DFT results

[ωB97X-D3(BJ)] gaseous Bi(OH)3⁻, doublet, anion of: trihydroxobismuth: ZPE = 1.026 eV, min. harmonic vib. freq. = 59 1/cm, highest ν_harm = 3877 1/cm
[ωB97X-D3(BJ)] gaseous SnMe, name: methyltin: ZPE = 0.923 eV, min. harmonic vib. freq. = 476 1/cm, highest ν_harm = 3140 1/cm
[ωB97X-D3(BJ)] gaseous SnEt, name: ethyltin: ZPE = 1.726 eV, min. harmonic vib. freq. = 176 1/cm, highest ν_harm = 3118 1/cm
[ωB97X-D3(BJ)] gaseous Ag(C2H4)⁺, singlet, cation of: (ethylene)silver: ZPE = 1.457 eV, min. harmonic vib. freq. = 241 1/cm, highest ν_harm = 3258 1/cm
[ωB97X-D3(BJ)] gaseous Ge(vinyl)4⁺, doublet, rearranged, cation of: tetravinylgermane: ZPE = 4.655 eV
[ωB97X-D3(BJ)] gaseous Y(SH)2⁺, singlet, cation of: bis(sulfanyl)yttrium: ZPE = 0.470 eV, min. harmonic vib. freq. = 103 1/cm, highest ν_harm = 2731 1/cm
[ωB97X-D3(BJ)] gaseous TaH⁻, quartet, anion of: tantalum monohydride: ZPE = 0.089 eV, vibrational wavenumber in the harmonic approximation = 1430 1/cm
[ωB97X-D3(BJ)] gaseous TeOF4⁻, doublet, anion of: tetrafluorooxotellurium: ZPE = 0.273 eV, min. harmonic vib. freq. = 120 1/cm, highest ν_harm = 913 1/cm
[ωB97X-D3(BJ)] gaseous SnCl3(NMe2)⁻, doublet, anion of: trichloro(dimethylamido)tin: ZPE = 2.300 eV
[ωB97X-D3(BJ)] gaseous Co(CO)3(NO)⁻, doublet, anion of: tricarbonyl(nitrosyl)cobalt: ZPE = 0.816 eV
[ωB97X-D3(BJ)] gaseous BHI, name: hydridoiodoboron: ZPE = 0.254 eV
[ωB97X-D3(BJ)] gaseous HfCl2(NH2), name: amidodichlorohafnium: ZPE = 0.724 eV, min. harmonic vib. freq. = 55 1/cm, highest ν_harm = 3647 1/cm
[ωB97X-D3(BJ)] gaseous iPr⁻, singlet, anion of: isopropyl radical (remark: more diffuse functions might bind the anion more; the ion is at best metastable): ZPE = 2.359 eV
[ωB97X-D3(BJ)] gaseous W(tBu)F5⁺, doublet, in loosely held pieces, cation of: (tert-butyl)pentafluorotungsten: ZPE = 3.551 eV
[ωB97X-D3(BJ)] gaseous PFBr, name: bromofluorophosphorus: ZPE = 0.096 eV
[ωB97X-D3(BJ)] gaseous Ag(N2), name: (dinitrogen)silver: ZPE = 0.161 eV
[ωB97X-D3(BJ)] gaseous Zr(MeCp)2⁺, doublet, cation of: bis(methylcyclopentadienyl)zirconium: ZPE = 6.147 eV
[ωB97X-D3(BJ)] gaseous MoO2(NMe2), name: (dimethylamido)dioxomolybdenum: ZPE = 2.421 eV
[ωB97X-D3(BJ)] gaseous AlH3(C2H4), name: (ethylene)trihydridoaluminium: ZPE = 2.014 eV
[ωB97X-D3(BJ)] gaseous SnCl2⁺, doublet, cation of: tin dichloride: ZPE = 0.057 eV
[ωB97X-D3(BJ)] gaseous BBr3(SMe2)⁻, doublet, in loosely held pieces, anion of: tribromo(dimethyl sulfide)boron: ZPE = 2.081 eV
[ωB97X-D3(BJ)] gaseous RuBr2⁻, quartet, anion of: ruthenium dibromide: ZPE = 0.035 eV
[ωB97X-D3(BJ)] gaseous Sn(CF3)⁻, triplet, anion of: (trifluoromethyl)tin: ZPE = 0.330 eV, min. harmonic vib. freq. = 174 1/cm, highest ν_harm = 1114 1/cm
[ωB97X-D3(BJ)] gaseous Ir(acac)(cod)⁻, doublet, anion of: (acetylacetonato)(1,5-cyclooctadiene)iridium: ZPE = 8.026 eV